Simulation summary

## MgGeSn2O6 [R3, #146], Pb at the Sn position (Pb_Sn) (site 2 of 2), 1 out of 8
DFT (LDA) results
calculated largest spacing between adjacent energy levels near the Fermi level: 1.052 eV
calculated energy separation between the highest filled and lowest empty states: 1.052 eV

## WTi2O6 [P-31m, #162]
DFT-HSE06 results
remark: doubtful: it includes the strain energy of another functional's geometry
ΔE_f: -2.6 eV/atom

## Ba3SrCu2Si4O14 [Cm, #8]
DFT-r2SCAN results
G_H: 43.79 GPa
Young's modulus (Voigt–Reuss–Hill average): 113.6 GPa
largest atomic spin magnetic moment: 0.700 Bohr magnetons
alloy formation enthalpy from the P-421m parent compounds Ba2CuSi2O7 and Sr2CuSi2O7: -0.610 meV/atom
ν_VRH: 0.297
polycrystalline longitudinal sound velocity: 5.827 km s⁻¹

## Ag2GaS3 [Cc, #9], As at the S position (As_S) (site 3 of 3), 1 out of 24
DFT (LDA) results
density of electronic states g(E) within roughly 0.4 eV on either side of the Fermi level: 0.517 states/eV per atom

## CaPb2Br6 [C2/m, #12], 2D form, 2-layer stack
sX-LDA results
calculated bandgap energy: 3.8 eV

## orthorhombic iridium monosilicide (110), 8.4 Å slab
DFT-r2SCAN results
calculated bandgap energy: 0.0 eV

## Nb3Ir [Pm-3n, #223], vanadium at the Ir position, 1 out of 8
vdW-DF3-opt2 results
remark: doubtful: it includes the strain energy of another functional's geometry
ΔE_sub: 1.6 eV

## BeZn4Se3Te2 [Imm2], Li substituting for Zn (site 2 of 4), 1 in 12
DD-r2SCANH results
remark: doubtful
net spin magnetisation per cell: 0.000 Bohr magnetons
largest atomic spin magnetic moment: 0.000 Bohr magnetons

## NiTa2S6, neutral missing S atom (V_S) (next to 1 Ni) in a sheet, relative to the pure elements, supercell of 27 atoms
DFT-PBEsol results
formation energy E_f: 2.5 eV

## ZrNi2Si2 [I4/mmm], Sn substituting for Si, 1 in 10
optB86b-vdW results
density of electronic states g(E) within roughly 0.4 eV on either side of the Fermi level: 0.597 states/eV per atom

## VPtS4 [C2/m, #12], 2D form, 1-layer slab
r2SCAN+D3(BJ) results
mean nearest-neighbour distance: 2.351 Å
vertical distance between the top and bottom atoms: 2.955 Å
lattice parameter a: 3.395 Å
unit cell dimension b: 11.84 Å

## Ti3CuAl2 (001) [P2/m, #10], 20.5 Å slab
DFT-HSE06 results
calculated bandgap energy: 0.0 eV

## Zr2Rh12AlGa [I4/mmm]
DFT-r2SCAN results
density of electronic states g(E) within roughly 0.4 eV on either side of the Fermi level: 0.799 states/eV per atom
alloy formation enthalpy from the P4/mmm parent compounds ZrRh6Ga and ZrRh6Al: -1.232 meV/atom

## TaPd3 [P21/m], (100) surface, 9.5 Å film
DFT (LDA) results
remark: doubtful: it includes the strain energy of another functional's geometry
surface energy γ: 2.4 J/m²

## ordered In0.2Al0.8P (100) [I-4, #82], 4.4 Å slab
DFT-r2SCAN results
IP: 5.9 eV

## magnesium orthotitanate [P4122, #91], Zr at the Ti position (Zr_Ti), 1 out of 4
LAK results
calculated largest spacing between adjacent energy levels near the Fermi level: 4.198 eV
calculated energy separation between the highest filled and lowest empty states: 4.198 eV

## Au3Sn2Sb2 (110) [C2/m, #12], 8.1 Å slab
vdW-DF3-opt1 results
E_vac − E_F: 4.6 eV

## SnGe2Se2Te [Cmc21], (100) surface, 8.7 Å film
PET-OMat-S (machine-learned potential) results
surface energy γ: 0.1 J/m²

## Ti4TaNb3Te4 [I4mm]
r2SCAN+D3(BJ) results
density of electronic states g(E) within roughly 0.4 eV on either side of the Fermi level: 0.688 states/eV per atom
alloy formation enthalpy from the P4/nmm parent compounds TiNbTe and TiTaTe: -0.391 meV/atom

## MoIr [P4/mmm, #123]
DFT-HSE06 results
density of electronic states g(E) within roughly 0.2 eV on either side of the Fermi level: 0.374 states/eV per atom
mean carrier speed at the Fermi energy: 9.387 10⁵ m/s

## Sr3SeTe2 (100) [Immm, #71], 9.1 Å slab
HSEsol results
calculated bandgap energy: 2.6 eV

## NbV3Mo2Si4 [Amm2, #38]
DFT (LDA) results
remark: doubtful: it includes the strain energy of another functional's geometry
alloy formation enthalpy from the P4/mbm parent compounds Nb2MoSi2 and V2MoSi2: 17.17 meV/atom

## Ta2WMn [Pmma, #51]
AM05 results
average volume per atom: 15 Å3/atom

## Ca2ZrPd9 [P4/mmm, #123], neutral Zr self-interstitial (Zr_i), simulation box of 24 atoms
TM results
remark: doubtful: the cell, or its vacuum, may be too small for this result
density of electronic states g(E) within roughly 0.4 eV on either side of the Fermi level: 0.440 states/eV per atom

## PtPdTe4, slab model of the (110) surface, ~12 Å thick, indexed on the ordered crystal's axes
DFT-r2SCAN results
E_vac − E_F: 4.8 eV

## NbGaF6 (001) [Fm-3m, #225], 13.4 Å slab
HSE12 results
calculated min. direct gap: 4.110 eV

## Na2ScAgCl6 [R3, #146], neutral Cl self-interstitial (Cl_i), simulation box of 30 atoms
DFT (LDA) results
net spin magnetisation per cell: 1 Bohr magnetons
largest atomic spin magnetic moment: 0.289 Bohr magnetons

## Ca6VS8 [Fm-3m, #225]
PBEsol+DMFT results
largest long-lived d-shell local moment in the paramagnetic state: 1.103 Bohr magnetons
instantaneous d-shell moment (maximum over sites): 1.743 Bohr magnetons

## selenium [P212121, #19]
HSE06+D3(BJ) results
calculated largest spacing between adjacent energy levels near the Fermi level: 2.299 eV
calculated energy separation between the highest filled and lowest empty states: 2.299 eV
measured: Se (trigonal): band gap = 1.8 eV (300 K, direct)

## FeMnPtPd2Ni3 [Pm, #6]
MACE-MPA-0 (machine-learned potential) results
G_H: 73.67 GPa
Young's modulus (Voigt–Reuss–Hill average): 193.0 GPa
highest phonon frequency at q = 0 for the cell used in the calculation: 248.6 cm-1
alloy formation enthalpy from the P2/m parent compounds FePt2Pd2Ni3 and FeMn2Pd2Ni3: 9.543 meV/atom
ν_VRH: 0.310
polycrystalline longitudinal sound velocity: 4.982 km s⁻¹

## Mg3CdSe4 [P-43m], Sb substituting for Se, 1 in 16
DFT-PBEsol results
net spin magnetisation per cell: 1 Bohr magnetons
largest atomic spin magnetic moment: 0.293 Bohr magnetons

## Ca2CuN2 [I4/mmm, #139], neutral Cu-on-Ca antisite defect (Cu_Ca), relative to the pure elements, supercell of 25 atoms
DFT (LDA) results
remark: doubtful: it includes the strain energy of another functional's geometry
formation energy E_f: 4.5 eV